DFT results

RPA@r2SCAN predicts that AsSbSc2 [R-3m] (ordered P2/m structure with 50% unlike-atom pairs) has a relative energy vs. R-3m ordering of -0.231 meV atom⁻¹.